Calculations on Cd₃ZnSe₄ (010) (Cm) (6.3 Å thick) with GGA-PBEsol yield a mean nearest-neighbour distance of 2.505 Å, a slab thickness between the outermost nuclei of 4.704 Å and a shortest interatomic distance of 2.373 Å.

In experiments on ZnS (phase not stated), the electron affinity is 3.9 eV (300 K). With HSE06 hybrid DFT, we obtain for wurtzite zinc(II) sulfide (112̄0) (7.6 Å thick) an EA of 2.9 eV.

In the lab, CaF2 (Fm-3m) shows an ionisation energy of 11.96 eV (printed as work function, counted from valence band top). Calculations on α-calcium difluoride (111) (9.4 Å thick) with GGA-PBEsol yield an ionization potential of 8.1 eV.

Calculations on the (100) surface of ZrWTe8 (P422) (13.0 Å film) with PET-OMat-S (machine-learned potential) yield a surface energy per unit area of 0.1 J/m^2.

Calculations on a Zn atom occupying a Ga lattice site (Zn_Ga) (site 2 of 4) in Ca₃Ga₈ (Immm) (6.25% Zn-doped) with r2SCAN+SOC yield a mean density of states in a window of roughly ±0.4 eV centred on E_F of 0.314 states/eV per atom.

With DFT-LDA, we obtain for In₂AsSb (P3m1) (remark: doubtful: it includes the strain energy of another functional's geometry) a ΔH_f of -0.1 eV atom⁻¹.

With r2SCAN meta-GGA, we obtain for an As atom occupying a Ge lattice site (As_Ge) in GeSi₄C (P3m1) (1 of 4 replaced) a mean density of states in a window of roughly ±0.4 eV centred on E_F of 0.106 states/eV per atom.

Measurements on BaSe (cubic, Fm-3m) find an electron affinity of 0.95 eV (298 K). Calculations on rocksalt barium monoselenide (110) (Fm3̄m) (13.9 Å thick) with PBEsol+D3 yield an EA of 2.2 eV.

With PET-MAD-S 1.6 (machine-learned potential), we obtain for Fe₂SiP (Pmc2₁) a volume per atom of 11 A^3/atom.

With GFN1-xTB (tight binding), we obtain for NbMo₃S₇Se (P3m1) (remark: doubtful: it relaxed to a cell whose proportions differ from the given one's by over 8%) a mean density of states in a window of roughly ±0.4 eV centred on E_F of 0.270 states/eV per atom.

Calculations on ZrTiTe4 (P2/m) with PET-OMat-S (machine-learned potential) (remark: doubtful: it includes the strain energy of another functional's geometry) yield a ΔH_f of -0.8 eV atom⁻¹.

Calculations on FeCo₃ (112̄0) (P6̄m2) (3.7 Å thick) with GGA-PBEsol yield a net spin moment of 2.1 μB per atom.

With PET-MAD-S 1.6 (machine-learned potential), we obtain for the (100) surface of orthorhombic NiGe (Pnma) (8.0 Å film) a surface energy per unit area of 1.9 J/m^2.

Calculations on an ultrathin sheet of WPI (P6₃mc) (2-layer-thick film) with r2SCAN+rVV10 (remark: doubtful) yield a work function of 3.1 eV.

With DFT-LDA, we obtain for Fe₂CoPd (P4/mmm) a net spin moment of 1.9 μB per atom.

With GGA-PBEsol, we obtain for a Se atom occupying an As lattice site (Se_As) (site 1 of 5) in Ga₃Al₂As₅ (R3m) (1 of 20 replaced) a length of lattice vector a of 4.035 Å, a unit cell dimension c of 48.76 Å, an average distance from the impurity site to the 4 nearest atoms of 2.562 Å and a volume change per atom of 0.770 %.